{"compound": "ZB gallium monoarsenide", "system": "substitutional Pt on the Ga site (Pt_Ga), charge -2, spin 1/2, about Cs symmetry, nucleus: As with 1 Pt at 2.42 Å and 3 Ga at 2.43 to 2.44 Å, 2.42 Å from the atom with the most spin", "method": "DFT-HSE06", "remark": "the isotropic part lacks core polarization; in a test radical the isotropic part was over 25% off the all-electron value", "smallest-magnitude principal value of the ⁷⁵As hyperfine tensor [MHz]": 411, "arsenic-75 hyperfine tensor eigenvalue with the middle absolute value [MHz]": 413, "⁷⁵As A-tensor principal value A_3 (ordered by increasing magnitude) [MHz]": 547}